First-principles data

crystal & space group & theory & remark & mixing energy relative to NaYS2 and LiYS2 in the R-3m structure [meV atom⁻¹] \\
\hline
Na2LiY3S6 & C2/m, No. 12 & B3LYP & doubtful: it includes the strain energy of another functional's geometry & 6.734 \\